First-principles data

PBE predicts that rock-salt EuS (uniaxial [111] strain of -1.6%) has a total magnetic moment per atom of 3.48 μB/atom. As measured, unstrained EuS (NaCl type, Fm-3m) has a saturation moment per atom of 3.48 μB.

r2SCAN+SOC gives zinc-blende GaP in F-43m, No. 216 a calculated Eg^dir of 2.390 eV. Experiment gives it a smallest direct gap of 2.9 eV (300 K).